Computed values

At the r²SCAN level, C on O's site next to S on O's site in monoclinic HfO2 in P21/c (charge 0, on the O site with 3 Hf at 2.04 to 2.14 Å and the O site with 4 Hf at 2.14 to 2.25 Å) (remark: such values missed their lab check) shows an initial-state O 1s core-level binding energy shift relative to the pristine crystal for an atom 2.4 Å from the defect center of -0.24 eV, an initial-state O 1s core-level binding energy shift relative to the pristine crystal for an atom 2.6 Å from the defect center of 0.01 eV, an initial-state O 1s core-level binding energy shift relative to the pristine crystal for an atom 2.7 Å from the defect center of -0.28 eV, an initial-state O 1s core-level binding energy shift relative to the pristine crystal for an atom 2.9 Å from the defect center of -0.27 eV, an initial-state O 1s core-level binding-energy shift relative to the perfect crystal, averaged over 2 atoms 3.3 Å from the defect center of -0.03 eV and an initial-state O 1s core-level binding energy shift relative to the pristine crystal for an atom 3.6 Å from the defect center of 0.26 eV.
According to r²SCAN, the complex formed by a Si vacancy and a Hf atom occupying a Si lattice site in α-quartz SiO2 in P3_221 (q = 0) (remark: such values missed their lab check) has an initial-state O 1s core-level binding energy shift relative to the pristine crystal for an atom 3.1 Å from the defect center (higher value of 2 inequivalent site types at that distance) of -0.54 eV, an initial-state Si 2p core-level binding energy shift relative to the pristine crystal for an atom 3.2 Å from the defect center of 0.65 eV, an initial-state Si 2p core-level binding energy shift relative to the pristine crystal for an atom 3.3 Å from the defect center of -0.53 eV, an initial-state Si 2p core-level binding energy shift relative to the pristine crystal for an atom 3.4 Å from the defect center of 0.53 eV, an initial-state O 1s core-level binding energy shift relative to the pristine crystal for an atom 3.6 Å from the defect center of 0.19 eV and an initial-state O 1s core-level binding energy shift relative to the pristine crystal for an atom 3.7 Å from the defect center of 0.37 eV.